Simulation summary

At the transition-state theory on ωB97M-V//r²SCAN+rVV10 level, the reaction [C4H9S]* + GaMe3 → Me* + [C4H9S]GaMe2 (GaMe3 = trimethylgallium) at a full inhibitor layer of butanethiol (bound by BuSH + OH* → C4H9S* + H2O; 3.3 per nm²), less one molecule per cell, on amorphous HfO₂ with 6.7×10¹⁴ OH/cm² (surface cell area 1.19 nm², p = 10 Pa) (remark: not checked against measurements; no saddle was found; one patch of a glass that a learned potential made; the products lie above the transition state; with estimated vibrations) shows a common logarithm of the net per-site reaction rate in s⁻¹ at 150 °C, competition from other reactions ignored of -16.6, a common logarithm of the net per-site reaction rate in s⁻¹ at 250 °C, competition from other reactions ignored of -12.3 and a common logarithm of the net per-site reaction rate in s⁻¹ at 350 °C, competition from other reactions ignored of -9.4.